Calculated properties

Formula	Symmetry	Case	Functional	Remark	Result
NaSmTe2	R-3m	-	PET-OMat-S (machine-learned potential)	-	volume 33.3 Å³/atom
PtTeS4	P-1	-	rVV10	-	computed band gap 0.29 eV
ScFeAl5	No. 123	Os_Fe, 1 in 4	WC	-	density of states within about 0.4 eV of the Fermi level 0.415 states/eV per atom
NiHgF6	No. 148	neutral V_Hg, 32-atom cell	DFT (PBEsol)	-	net spin moment of the cell 2 μB; largest spin moment on one atom 0.259 μB
HfZrSnS6	-	Ti_Sn in a sheet, 1 in 4	DFT (PBEsol)	-	electron affinity 5.83 eV
Mg4Cu5Zn	No. 123	neutral Mg_Zn, 40-atom cell, from the pure elements	DFT-LDA	doubtful: it includes the strain energy of another functional's geometry	formation energy 0.07 eV
Pd5Zn2Al(100) surface	No. 139	10.0 Å film	BEEF-vdW	-	work function 4.70 eV
Mo2Ru3Ni	No. 187	-	MACE-MPA-0 (machine-learned potential)	-	shear modulus (Hill average) 88.59 GPa; Young's modulus (Hill average) 238.4 GPa; elastic constant C11 390.6 GPa; elastic constant C12 203.1 GPa; elastic constant C13 178.7 GPa; elastic constant C33 410.0 GPa
AgIn(100) surface	No. 11	13.0 Å film	DFT (PBEsol)	-	surface energy 0.64 J/m2
ScHfCuGa	No. 216	neutral V_Hf, 32-atom cell	TM	-	density of states within about 0.4 eV of the Fermi level 0.756 states/eV per atom; spin polarisation near the Fermi level 0.55 %; net spin moment of the cell 1.047 μB; largest spin moment on one atom 0.123 μB
In5Al2As7	No. 119	Pb_In (site 1 of 3), 1 in 10	AM05	doubtful: it includes the strain energy of another functional's geometry	substitution energy 1.09 eV
K2TlBr3(001) surface	No. 71	20.9 Å film	DFT (PBEsol)	-	ionization potential 4.83 eV